Simulation summary

According to r2SCAN (on a learned potential's structures, which DFT didn't relax again where its forces were small, with any size correction from that potential's own relaxations), InV₃O₉ in C2/c has a lowest energy barrier for long-range migration of interstitial Cu of 0.42 eV.

At the r2SCAN (on a learned potential's structures, which DFT didn't relax again where its forces were small, with any size correction from that potential's own relaxations) level, NdPaO₄ in P4/mmm shows a lowest energy barrier for long-range migration of interstitial Cu of 2.16 eV.